Q: What does DFT-HSE06 give for a defect pair of an oxygen vacancy defect and an oxygen vacancy defect in hafnia in Pca2₁ (charge -1, spin 1/2, on the O site with 4 Hf at a mean 2.18 Å and the O site with 4 Hf at a mean 2.18 Å, about C1 symmetry, nucleus: Hf with 7 O at 2.03 to 2.26 Å, 3.48 Å from the atom with the most spin) (remark: hardly checked against measurements for such a metal; this charge is never the stable one; the electron may be partly the host's own; the orbital term is left out, and may be large; the isotropic part lacks core polarization)?
A: The smallest-magnitude principal value of the ¹⁷⁷Hf hyperfine tensor is 11.3 MHz, the ¹⁷⁷Hf HFC principal value Aii (second largest in magnitude) is 12.1 MHz and the ¹⁷⁷Hf A-tensor eigenvalue of largest magnitude is 12.9 MHz.